{"formula": "ordered TiSe₁.₅Te₀.₅", "sg": "P6̄m2, no. 187", "case": "uniaxially strained by +1.2% along [0001]", "xc": "r²SCAN+D3(BJ)", "average transverse strain [%]": -0.130}
{"formula": "Mg4SnSiO8", "sg": "P3m1", "case": "-1% uniaxial strain along [1-100]", "xc": "r²SCAN", "average transverse strain [%]": 0.352}